Relaxed structures from a DFT study of these cases:
- Ti on Si's site with added H near the interface of nitrided SiO2 on the polar faces of 4H-SiC
- Ti on Si's site near the interface of nitrided SiO2 on the polar faces of 4H-SiC

They can include metastable forms and reference structures, such as a clean host or a free molecule. Learned potentials proposed many of the starting structures, and made any amorphous part.

A periodic cell (C83H4N13O62Si121Ti, charge +1), relaxed in r2SCAN:
284
Lattice="11.0972 0 0 -0.4268 11.089 0 -0.4669 -0.38 26.8402" pbc="T T T"
C 7.986 0.704 0.546
C 2.025 2.061 0.718
C 3.285 7.289 0.695
C 0.207 7.949 0.688
C 10.129 2.941 0.8
C 6.341 6.516 0.757
N 5.004 1.38 0.928
C 1.215 5.058 0.869
N 8.374 8.787 0.891
N 5.405 9.568 0.87
N 2.448 10.251 0.947
N 10.542 10.972 0.904
N 7.094 3.61 0.977
N 4.193 4.285 0.979
N 9.25 5.824 1.011
Si 9.728 1.138 1.308
Si 6.68 1.904 1.35
Si 5.027 7.853 1.277
Si 1.992 8.552 1.331
Si 10.046 9.29 1.296
Si 7.104 10.009 1.251
Si 1.575 0.327 1.361
Si 3.756 2.59 1.363
Si 0.763 3.333 1.428
Si 8.777 4.137 1.431
Si 5.842 4.779 1.438
Si 2.944 5.516 1.427
Si 8.049 7.076 1.403
Si 4.138 10.76 1.36
Si -0.159 6.25 1.466
C 9.683 1.137 3.219
C 6.709 1.859 3.245
C 4.993 7.772 3.199
C 1.991 8.498 3.234
C 10.125 9.24 3.217
C 7.129 10.03 3.186
C 1.576 0.381 3.255
C 3.71 2.593 3.264
C 0.744 3.335 3.3
C 8.831 4.089 3.303
C 5.855 4.829 3.309
C 2.881 5.564 3.299
C -0.119 6.287 3.321
C 7.981 7.056 3.282
C 4.141 10.736 3.251
Si 8.837 10.491 3.844
Si 6.277 0.142 3.872
Si 3.285 0.871 3.891
Si 0.299 1.607 3.888
Si 8.406 2.355 3.889
Si 5.423 3.09 3.898
Si 2.451 3.83 3.916
Si 10.546 4.562 3.925
Si 7.558 5.327 3.923
Si 4.581 6.063 3.906
Si 1.59 6.785 3.906
Si 9.691 7.537 3.904
Si 6.7 8.298 3.853
Si 3.711 9.007 3.857
Si 0.722 9.743 3.873
C 6.277 0.14 5.777
C 3.288 0.875 5.793
C 0.299 1.611 5.79
C 8.409 2.355 5.788
C 5.425 3.094 5.794
C 2.443 3.834 5.808
C 10.548 4.569 5.812
C 7.56 5.321 5.811
C 4.575 6.061 5.802
C 1.587 6.789 5.802
C 9.692 7.533 5.796
C 6.697 8.282 5.766
C 3.713 9.005 5.767
C 0.728 9.745 5.779
C 8.837 10.487 5.758
Si 1.583 0.38 6.408
Si 9.686 1.121 6.396
Si 6.702 1.862 6.407
Si 3.721 2.6 6.415
Si 0.732 3.338 6.415
Si 8.836 4.08 6.415
Si 5.851 4.823 6.416
Si 2.868 5.561 6.423
Si -0.124 6.3 6.417
Si 7.98 7.05 6.409
Si 4.996 7.785 6.405
Si 2.009 8.515 6.403
Si 10.116 9.258 6.395
Si 7.129 9.999 6.393
Si 4.145 10.731 6.397
C 1.586 0.383 8.319
C 9.684 1.126 8.289
C 6.698 1.868 8.302
C 3.723 2.605 8.307
C 0.73 3.344 8.307
C 8.838 4.083 8.306
C 5.851 4.822 8.311
C 2.866 5.557 8.32
C -0.125 6.302 8.311
C 7.981 7.045 8.307
C 4.995 7.78 8.301
C 2.007 8.512 8.298
C 10.116 9.257 8.286
C 7.128 9.995 8.291
C 4.148 10.732 8.297
Si -0.139 -0.112 8.908
Si 7.973 0.631 8.916
Si 4.993 1.369 8.931
Si 2.018 2.122 8.925
Si 10.118 2.849 8.916
Si 7.133 3.594 8.932
Si 4.151 4.328 8.946
Si 1.155 5.072 8.938
Si 9.264 5.81 8.93
Si 6.273 6.549 8.933
Si 3.29 7.286 8.934
Si 0.296 8.031 8.927
Si 8.411 8.772 8.926
Si 5.423 9.497 8.931
Si 2.449 10.225 8.926
C 10.88 -0.128 10.778
C 7.951 0.635 10.806
C 4.987 1.37 10.837
C 2.039 2.208 10.808
C 10.123 2.85 10.817
C 7.143 3.599 10.836
C 9.267 5.81 10.837
C 6.276 6.547 10.834
C 3.291 7.273 10.834
C 0.287 8.037 10.832
C 8.406 8.769 10.827
C 5.426 9.483 10.837
C 2.508 10.154 10.809
C 4.169 4.337 10.858
C 1.151 5.09 10.855
Si 9.659 1.119 11.402
Si 6.694 1.876 11.438
Si 0.727 3.358 11.416
Si 8.857 4.08 11.445
Si 7.979 7.05 11.434
Si 7.117 9.995 11.441
Ti 1.59 0.367 11.483
Si 3.732 2.619 11.469
Si 5.877 4.832 11.474
Si 2.878 5.568 11.453
Si -0.133 6.326 11.459
Si 4.991 7.757 11.478
Si 1.997 8.478 11.473
Si 10.103 9.269 11.46
Si 4.161 10.722 11.463
C 9.653 1.091 13.261
C 6.698 1.884 13.311
C 0.707 3.191 13.325
C 2.876 5.566 13.347
C 7.989 7.061 13.303
C 7.088 9.99 13.331
C 3.729 2.608 13.399
C 8.888 4.065 13.386
C 5.911 4.836 13.393
C -0.133 6.335 13.377
C 4.972 7.731 13.406
C 1.981 8.458 13.363
C 10.111 9.309 13.377
C 4.141 10.716 13.361
C 1.631 0.318 13.569
Si 8.418 2.335 13.924
Si 2.442 3.865 13.853
Si 10.613 4.6 13.875
Si 7.639 5.351 13.944
Si 3.686 8.981 13.933
Si 8.764 10.505 13.931
Si 6.26 0.157 13.956
Si 3.336 0.87 14.05
Si 0.235 1.466 13.956
Si 5.47 3.131 14.013
Si 4.582 5.989 14.043
Si 9.653 7.611 13.956
Si 6.687 8.264 13.973
Si 1.578 6.729 14.079
Si 0.734 9.681 14.089
C 0.918 3.923 14.88
H 0.07 1.474 15.425
H 6.699 8.258 15.454
O 8.432 2.166 15.558
O 7.933 5.468 15.554
O 3.487 8.932 15.554
O 8.55 10.708 15.566
N 6.319 0.413 15.695
O 3.665 0.989 15.663
H 0.713 3.205 15.666
O 4.531 5.664 15.675
N 9.501 7.778 15.668
N 5.416 3.113 15.765
N 0.745 9.389 15.83
N 1.635 6.774 15.853
Si 7.946 0.736 16.202
Si 5.092 1.475 16.32
Si 2.144 8.411 16.308
Si 8.975 6.333 16.449
Si 5.017 4.505 16.741
O 10.343 5.437 16.688
Si -0.62 8.768 16.713
Si 0.608 6.237 17.18
O 6.118 5.203 17.707
O 0.023 7.662 17.722
O 7.939 0.859 17.776
O 3.917 3.926 17.821
O 8.219 6.796 17.765
O 2.61 8.368 17.828
O 9.772 9.691 17.832
O 4.946 1.533 17.931
Si 6.868 6.369 18.541
O 1.152 5.636 18.603
O 5.945 7.69 18.695
O 0.27 0.66 18.834
Si 4.002 2.591 18.762
O 2.526 1.969 18.936
Si 10.011 10.471 19.23
Si 7.622 0.383 19.286
O 2.054 10.401 19.317
O 6.018 10.351 19.32
Si 2.466 8.838 19.359
Si 1.725 0.728 19.554
O 8.996 -0.262 19.795
Si 5.529 8.85 19.753
O 7.431 5.813 19.938
Si 0.678 6.36 20.03
O 3.939 8.788 20.007
O 7.415 1.737 20.134
O 10.137 6.208 20.109
O 1.425 7.822 20.085
O 4.611 2.821 20.227
O -0.371 9.808 20.562
Si 8.801 5.519 20.757
O 8.923 3.893 20.862
O 6.232 8.457 21.143
O 1.451 0.846 21.159
Si 7.914 2.711 21.345
O 1.189 5.642 21.392
Si 5.121 2.621 21.749
Si 0.22 10.674 21.83
O 6.542 3.39 21.899
O 5.433 1.076 22.151
O 8.57 6.141 22.219
O 7.602 10.425 22.165
O 8.643 1.839 22.502
Si 6.608 9.209 22.509
O 10.533 0.067 22.76
O 3.981 3.123 22.759
O 1.261 9.901 22.802
Si 8.976 0.333 23.003
Si 1.293 5.779 22.998
O 5.307 9.811 23.247
O 2.349 6.919 23.441
Si 5.277 0.24 23.531
Si 7.726 6.608 23.495
O 7.332 8.161 23.458
O 1.827 4.371 23.556
O 6.394 5.702 23.666
O -0.1 6.131 23.73
O 3.716 0.226 23.869
Si 3.182 3.663 24.046
Si 2.036 10.356 24.16
O 8.632 0.017 24.571
O 4.589 7.317 24.703
O 6.142 0.868 24.772
O 4.197 4.68 24.789
Si 5.296 5.86 24.831
O 8.633 6.531 24.811
Si 2.991 7.521 24.789
O 2.572 9.056 24.934
O 1.504 0.128 25.128
O 2.648 2.532 25.075
Si 10.126 6.052 25.092
O -0.056 2.157 25.209
O 8.267 2.372 25.351
Si 7.602 0.868 25.507
O 9.986 4.47 25.464
Si 1.421 1.651 25.68
Si 9.734 2.913 25.819
O 2.521 6.7 26.12
O -0.29 7.146 26.12
O 6.134 5.859 26.209
H 0.792 4.683 26.619

A periodic cell (C83H4N13O62Si121Ti, charge -1), relaxed in r2SCAN:
284
Lattice="11.0972 0 0 -0.4268 11.089 0 -0.4669 -0.38 26.8402" pbc="T T T"
C 7.99 0.715 0.549
C 2.031 2.071 0.716
C 6.342 6.523 0.74
C 3.289 7.292 0.675
C 0.21 7.953 0.667
C 10.135 2.95 0.8
N 5.008 1.388 0.925
C 1.22 5.066 0.866
N 8.377 8.795 0.883
N 5.409 9.576 0.864
N 2.453 10.26 0.941
N 10.547 10.98 0.898
N 7.098 3.617 0.972
N 4.197 4.293 0.972
N 9.252 5.83 1.001
Si 9.733 1.146 1.312
Si 5.029 7.86 1.271
Si 1.997 8.557 1.318
Si 10.05 9.296 1.291
Si 7.107 10.018 1.254
Si 1.58 0.336 1.361
Si 6.684 1.913 1.355
Si 3.761 2.599 1.365
Si 0.769 3.342 1.431
Si 8.781 4.144 1.433
Si 5.845 4.787 1.435
Si 2.948 5.524 1.426
Si 8.05 7.083 1.397
Si 4.142 10.768 1.362
Si -0.156 6.257 1.458
C 1.581 0.39 3.25
C 9.687 1.145 3.216
C 6.712 1.868 3.244
C 4.996 7.78 3.191
C 1.995 8.504 3.22
C 10.129 9.247 3.207
C 7.133 10.039 3.183
C 4.145 10.744 3.248
C 3.715 2.602 3.261
C 0.749 3.344 3.296
C 8.834 4.098 3.299
C 5.859 4.839 3.302
C 2.885 5.572 3.294
C -0.117 6.296 3.311
C 7.982 7.064 3.273
Si 8.841 10.498 3.847
Si 6.281 0.151 3.878
Si 3.289 0.88 3.894
Si 0.303 1.615 3.892
Si 8.409 2.365 3.894
Si 5.428 3.101 3.903
Si 2.455 3.839 3.92
Si 10.55 4.572 3.926
Si 7.56 5.337 3.926
Si 4.584 6.072 3.909
Si 1.593 6.794 3.907
Si 9.694 7.545 3.904
Si 6.702 8.306 3.857
Si 3.714 9.015 3.859
Si 0.726 9.749 3.872
C 6.282 0.151 5.776
C 3.292 0.885 5.787
C 0.301 1.62 5.783
C 8.412 2.365 5.786
C 5.431 3.105 5.79
C 2.446 3.844 5.802
C 10.55 4.58 5.805
C 7.561 5.332 5.807
C 4.579 6.071 5.799
C 1.589 6.798 5.796
C 9.694 7.542 5.791
C 6.699 8.291 5.764
C 3.716 9.015 5.765
C 0.731 9.751 5.77
C 8.84 10.494 5.753
Si 1.584 0.387 6.409
Si 9.69 1.129 6.403
Si 6.706 1.874 6.42
Si 3.726 2.611 6.419
Si 0.734 3.348 6.421
Si 8.838 4.093 6.423
Si 5.854 4.834 6.429
Si 2.872 5.57 6.431
Si -0.122 6.31 6.425
Si 7.983 7.059 6.421
Si 4.998 7.795 6.416
Si 2.011 8.523 6.413
Si 10.12 9.266 6.404
Si 7.132 10.009 6.403
Si 4.149 10.742 6.407
C 1.586 0.39 8.3
C 9.686 1.132 8.282
C 6.702 1.882 8.307
C 3.729 2.617 8.295
C 0.73 3.352 8.299
C 8.838 4.097 8.299
C 5.854 4.832 8.314
C 2.869 5.566 8.314
C -0.124 6.312 8.306
C 7.985 7.055 8.31
C 4.996 7.79 8.302
C 2.009 8.521 8.299
C 10.12 9.266 8.287
C 7.131 10.006 8.293
C 4.152 10.746 8.297
Si -0.134 -0.1 8.921
Si 7.977 0.643 8.931
Si 4.993 1.387 8.949
Si 2.026 2.126 8.921
Si 10.111 2.859 8.919
Si 1.157 5.082 8.947
Si 6.275 6.559 8.948
Si 0.297 8.036 8.945
Si 8.416 8.783 8.94
Si 5.424 9.509 8.945
Si 2.448 10.241 8.932
Si 7.141 3.608 8.954
Si 4.151 4.335 8.96
Si 9.27 5.817 8.95
Si 3.291 7.291 8.952
C 10.884 -0.115 10.784
C 7.954 0.648 10.815
C 4.984 1.398 10.847
C 2.05 2.2 10.772
C 10.105 2.857 10.791
C 1.151 5.089 10.834
C 9.275 5.819 10.847
C 6.278 6.559 10.839
C 3.288 7.274 10.843
C 0.289 8.037 10.84
C 8.411 8.78 10.831
C 5.427 9.496 10.842
C 2.506 10.182 10.798
C 7.155 3.618 10.851
C 4.167 4.345 10.857
Si 9.664 1.14 11.425
Si 0.721 3.34 11.392
Si 7.988 7.058 11.449
Ti 1.59 0.394 11.52
Si 6.696 1.896 11.456
Si 3.709 2.645 11.519
Si 8.879 4.096 11.502
Si 5.873 4.84 11.491
Si 2.865 5.553 11.488
Si -0.121 6.311 11.505
Si 4.988 7.765 11.495
Si 2.001 8.504 11.469
Si 10.112 9.277 11.48
Si 7.123 10.008 11.455
Si 4.161 10.748 11.466
C 0.722 3.264 13.203
C 9.672 1.126 13.285
C 6.699 1.908 13.322
C 7.998 7.072 13.305
C 1.995 8.521 13.331
C 7.102 10.011 13.337
C 4.146 10.753 13.349
C 3.684 2.66 13.443
C 8.926 4.098 13.444
C 5.901 4.848 13.392
C 2.858 5.551 13.362
C -0.104 6.322 13.409
C 4.973 7.745 13.413
C 10.119 9.315 13.389
C 1.618 0.364 13.597
Si 6.265 0.179 13.948
Si 8.427 2.375 13.945
Si 3.694 9.022 13.925
Si 8.791 10.528 13.947
Si 0.27 1.61 13.956
Si 5.436 3.146 14.015
Si 7.636 5.358 13.956
Si 4.552 5.986 14.05
Si 1.625 6.792 14.033
Si 9.681 7.593 13.971
Si 6.697 8.275 13.976
Si 3.331 0.913 14.054
Si 2.25 3.901 14.07
Si -0.328 4.54 14.067
Si 0.735 9.715 14.111
H 0.117 1.673 15.425
H 6.703 8.285 15.455
O 3.502 9.029 15.538
O 8.418 2.175 15.58
C 0.989 4.342 15.59
O 7.782 5.54 15.572
O 8.561 10.719 15.583
N 6.32 0.41 15.692
O 3.663 0.983 15.671
O 4.54 5.657 15.685
N 1.762 6.849 15.748
N 9.486 7.762 15.672
N 5.416 3.106 15.776
N 0.756 9.39 15.841
H 0.708 3.396 16.059
Si 7.944 0.736 16.197
Si 5.089 1.467 16.311
Si 2.178 8.419 16.288
Si 8.883 6.351 16.468
Si 4.993 4.489 16.742
Si -0.508 8.588 16.726
O 10.127 5.379 16.76
Si 0.711 5.824 16.876
O 0.183 7.397 17.561
O 8.078 6.909 17.738
O 7.925 0.824 17.78
O 3.892 3.891 17.823
O 6.067 5.172 17.752
O 2.719 8.413 17.795
O 4.926 1.501 17.927
O 9.93 9.473 17.918
O 1.169 5.433 18.497
Si 6.798 6.374 18.542
Si 3.956 2.546 18.733
O 5.811 7.638 18.767
O 0.17 0.611 18.898
O 2.476 1.919 18.908
Si 7.605 0.288 19.26
Si 2.425 8.803 19.312
O 5.938 10.324 19.31
Si 10.002 10.342 19.255
O 1.954 10.354 19.298
Si 1.662 0.694 19.537
O 8.501 10.605 19.724
Si 0.67 6.262 19.824
Si 5.434 8.84 19.781
O 7.414 5.804 19.92
O 10.122 6.135 20.003
O 1.378 7.751 19.955
O 3.852 8.808 20.081
O 7.457 1.624 20.156
O 4.56 2.737 20.217
O -0.405 9.767 20.646
Si 8.804 5.478 20.683
O 8.902 3.846 20.807
O 1.445 0.827 21.158
O 6.17 8.487 21.171
Si 7.916 2.664 21.314
O 1.16 5.639 21.292
Si 5.111 2.559 21.718
O 6.529 3.334 21.848
Si 0.218 10.671 21.853
O 5.434 1.023 22.156
O 8.596 6.077 22.173
O 7.637 10.418 22.176
O 8.646 1.843 22.516
Si 6.633 9.207 22.518
O 10.553 0.09 22.807
O 3.998 3.068 22.758
O 1.267 9.905 22.826
Si 1.29 5.775 22.887
Si 8.988 0.34 23.018
O 5.381 9.81 23.341
Si 7.757 6.569 23.441
O 2.341 6.908 23.393
O 7.386 8.128 23.408
O 1.847 4.371 23.457
Si 5.299 0.23 23.561
O 6.409 5.687 23.643
O -0.078 6.111 23.692
O 3.742 0.197 23.914
Si 3.178 3.662 24.001
Si 2.045 10.342 24.181
O 8.625 0.026 24.585
O 4.198 4.677 24.747
O 4.581 7.303 24.651
O 6.143 0.912 24.789
Si 5.301 5.855 24.798
O 8.654 6.491 24.767
Si 2.979 7.491 24.752
O 2.555 9.023 24.939
O 1.524 0.127 25.149
O 2.625 2.557 25.052
Si 10.155 6.044 25.055
O -0.06 2.138 25.21
O 8.274 2.389 25.355
Si 7.605 0.888 25.518
O 10.024 4.468 25.459
Si 1.426 1.656 25.679
Si 9.745 2.917 25.821
O 2.539 6.672 26.099
O -0.286 7.15 26.093
O 6.122 5.867 26.189
H 0.801 4.688 26.616

A periodic cell (C83H4N13O62Si121Ti, charge -3, net moment 2 μB), relaxed in r2SCAN:
284
Lattice="11.0972 0 0 -0.4268 11.089 0 -0.4669 -0.38 26.8402" pbc="T T T"
C 7.99 0.712 0.547
C 2.022 2.071 0.72
C 6.338 6.524 0.748
C 3.286 7.294 0.683
C 0.205 7.952 0.675
C 10.127 2.955 0.805
N 5 1.397 0.916
C 1.219 5.062 0.866
N 8.369 8.8 0.889
N 5.402 9.571 0.858
N 2.451 10.261 0.941
N 10.545 10.978 0.9
N 7.088 3.615 0.971
N 4.191 4.297 0.973
N 9.249 5.831 0.997
Si 9.727 1.151 1.314
Si 5.024 7.861 1.275
Si 1.994 8.558 1.326
Si 10.045 9.296 1.299
Si 7.092 10.031 1.265
Si 1.575 0.332 1.373
Si 6.682 1.899 1.365
Si 3.755 2.6 1.368
Si 0.759 3.343 1.436
Si 8.774 4.141 1.442
Si 5.842 4.79 1.439
Si 2.944 5.529 1.433
Si 8.048 7.086 1.402
Si 4.152 10.774 1.373
Si -0.159 6.253 1.465
C 9.683 1.144 3.219
C 6.709 1.873 3.249
C 4.993 7.784 3.196
C 1.994 8.505 3.225
C 10.127 9.246 3.209
C 7.131 10.041 3.188
C 1.577 0.392 3.253
C 3.712 2.603 3.261
C 0.745 3.344 3.301
C 8.831 4.099 3.304
C 5.854 4.843 3.303
C 2.88 5.575 3.298
C -0.122 6.3 3.315
C 7.975 7.064 3.275
C 4.143 10.747 3.253
Si 6.279 0.155 3.867
Si 3.287 0.879 3.894
Si 0.301 1.612 3.894
Si 8.405 2.368 3.889
Si 5.429 3.104 3.903
Si 2.455 3.84 3.921
Si 10.544 4.576 3.922
Si 7.557 5.337 3.923
Si 4.582 6.073 3.908
Si 1.588 6.797 3.903
Si 9.687 7.548 3.904
Si 6.706 8.309 3.86
Si 3.71 9.021 3.86
Si 0.725 9.752 3.873
Si 8.841 10.494 3.851
C 6.287 0.153 5.774
C 3.296 0.886 5.79
C 0.306 1.621 5.787
C 8.416 2.366 5.785
C 5.434 3.107 5.79
C 2.449 3.845 5.803
C 10.551 4.582 5.803
C 7.563 5.334 5.808
C 4.581 6.074 5.8
C 1.591 6.799 5.796
C 9.695 7.544 5.791
C 6.702 8.294 5.768
C 3.719 9.016 5.768
C 0.735 9.752 5.774
C 8.845 10.497 5.757
Si 1.589 0.388 6.421
Si 9.693 1.132 6.405
Si 6.71 1.875 6.418
Si 3.73 2.612 6.419
Si 0.734 3.351 6.421
Si 8.84 4.094 6.42
Si 5.856 4.835 6.428
Si 2.873 5.571 6.431
Si -0.12 6.312 6.424
Si 7.985 7.061 6.421
Si 5 7.797 6.418
Si 2.014 8.523 6.415
Si 10.123 9.268 6.406
Si 7.136 10.012 6.405
Si 4.154 10.745 6.407
C 1.59 0.391 8.313
C 9.684 1.137 8.281
C 6.702 1.884 8.308
C 3.733 2.619 8.29
C 0.726 3.359 8.293
C 8.838 4.1 8.299
C 5.854 4.835 8.315
C 2.87 5.566 8.316
C -0.123 6.316 8.307
C 7.986 7.057 8.312
C 4.998 7.791 8.308
C 2.012 8.519 8.299
C 10.122 9.267 8.285
C 7.135 10.008 8.296
C 4.157 10.747 8.296
Si -0.139 -0.097 8.937
Si 7.978 0.647 8.935
Si 2.026 2.139 8.926
Si 10.112 2.86 8.92
Si 1.156 5.085 8.949
Si 9.272 5.82 8.949
Si 6.277 6.561 8.949
Si 0.3 8.043 8.947
Si 8.422 8.785 8.943
Si 5.428 9.511 8.949
Si 2.457 10.236 8.946
Si 4.99 1.388 8.951
Si 7.141 3.609 8.953
Si 4.151 4.333 8.963
Si 3.291 7.29 8.957
C 2.051 2.255 10.75
C 10.847 -0.109 10.776
C 7.94 0.656 10.817
C 10.104 2.86 10.792
C 1.145 5.104 10.836
C 9.276 5.821 10.847
C 6.283 6.558 10.842
C 3.295 7.258 10.849
C 0.292 8.049 10.844
C 8.418 8.776 10.835
C 5.444 9.492 10.847
C 2.557 10.132 10.789
C 4.975 1.397 10.851
C 7.154 3.618 10.852
C 4.175 4.343 10.861
Si 9.665 1.13 11.418
Si 0.729 3.344 11.384
Si 7.992 7.061 11.447
Ti 1.635 0.385 11.493
Si 6.685 1.895 11.453
Si 3.685 2.641 11.517
Si 8.882 4.094 11.494
Si 5.873 4.84 11.486
Si 2.867 5.546 11.484
Si -0.118 6.323 11.499
Si 4.991 7.764 11.491
Si 2.014 8.501 11.469
Si 10.12 9.305 11.478
Si 7.132 10.009 11.452
Si 4.166 10.737 11.466
C 0.725 3.258 13.2
C 9.672 1.125 13.283
C 6.698 1.908 13.324
C 8.001 7.07 13.309
C 1.995 8.519 13.342
C 7.107 10.011 13.34
C 8.927 4.096 13.44
C 5.902 4.847 13.392
C 2.859 5.548 13.365
C -0.103 6.321 13.409
C 4.975 7.745 13.415
C 10.12 9.314 13.398
C 4.147 10.752 13.359
C 3.68 2.661 13.452
C 1.619 0.357 13.669
Si 6.265 0.176 13.944
Si 8.432 2.371 13.936
Si 3.693 9.023 13.926
Si 8.799 10.529 13.941
Si 0.279 1.594 13.959
Si 5.431 3.144 14.007
Si 7.638 5.355 13.951
Si 4.553 5.986 14.042
Si 1.625 6.79 14.031
Si 9.686 7.593 13.967
Si 6.7 8.276 13.971
Si 3.31 0.91 14.065
Si 2.25 3.894 14.064
Si -0.325 4.533 14.052
Si 0.735 9.733 14.125
H 0.063 1.719 15.418
H 6.709 8.284 15.452
O 3.509 9.013 15.547
O 8.42 2.18 15.578
C 0.985 4.337 15.589
O 7.784 5.528 15.573
O 8.573 10.717 15.586
N 6.336 0.409 15.696
O 3.689 0.987 15.687
O 4.547 5.663 15.687
N 9.501 7.739 15.679
N 5.431 3.109 15.777
N 1.756 6.835 15.755
N 0.759 9.37 15.868
H 0.696 3.385 16.042
Si 7.958 0.738 16.186
Si 5.111 1.47 16.308
Si 2.181 8.405 16.285
Si 8.888 6.333 16.466
Si 4.996 4.487 16.731
Si -0.5 8.562 16.735
O 10.121 5.359 16.792
Si 0.71 5.803 16.875
O 0.178 7.373 17.589
O 8.078 6.9 17.734
O 7.946 0.828 17.775
O 3.893 3.89 17.818
O 6.061 5.166 17.761
O 2.726 8.387 17.798
O 4.957 1.51 17.933
O 9.918 9.441 17.931
O 1.173 5.414 18.508
Si 6.798 6.37 18.534
Si 3.966 2.544 18.722
O 5.814 7.639 18.76
O 0.181 0.593 18.874
O 2.489 1.904 18.889
Si 7.613 0.295 19.248
Si 10.004 10.334 19.247
Si 2.433 8.791 19.307
O 1.965 10.344 19.297
O 5.952 10.323 19.301
Si 1.67 0.683 19.518
O 8.512 10.625 19.73
Si 0.665 6.263 19.816
Si 5.443 8.841 19.773
O 7.406 5.809 19.921
O 10.114 6.14 20.004
O 1.386 7.746 19.964
O 7.448 1.629 20.146
O 3.861 8.808 20.079
O 4.547 2.739 20.218
O -0.4 9.768 20.642
Si 8.797 5.481 20.681
O 8.893 3.847 20.799
O 1.442 0.833 21.136
O 6.182 8.488 21.161
Si 7.907 2.666 21.308
O 1.142 5.641 21.292
Si 5.101 2.561 21.717
O 6.521 3.338 21.837
Si 0.219 10.681 21.845
O 5.435 1.026 22.151
O 8.586 6.074 22.172
O 7.64 10.416 22.173
O 8.636 1.843 22.505
Si 6.634 9.207 22.514
O 10.55 0.105 22.79
O 3.989 3.066 22.756
O 1.271 9.924 22.817
Si 1.274 5.778 22.889
Si 8.985 0.344 23.02
O 5.375 9.811 23.322
O 1.843 4.373 23.445
Si 7.751 6.563 23.446
O 2.319 6.917 23.391
O 7.382 8.124 23.401
Si 5.305 0.234 23.561
O 6.402 5.684 23.641
O -0.094 6.105 23.691
O 3.746 0.206 23.904
Si 3.167 3.662 24.003
Si 2.047 10.355 24.179
O 8.626 0.022 24.58
O 4.57 7.301 24.61
O 4.191 4.678 24.735
O 6.158 0.906 24.778
Si 5.292 5.859 24.8
O 8.649 6.49 24.766
Si 2.971 7.494 24.75
O 2.561 9.031 24.919
O 2.61 2.557 25.043
O 1.521 0.137 25.137
Si 10.149 6.04 25.069
O -0.067 2.135 25.205
O 8.278 2.384 25.344
O 10.018 4.461 25.447
Si 7.614 0.883 25.537
Si 1.415 1.659 25.695
Si 9.742 2.914 25.836
O 2.539 6.682 26.095
O -0.291 7.15 26.091
O 6.105 5.884 26.184
H 0.802 4.685 26.617
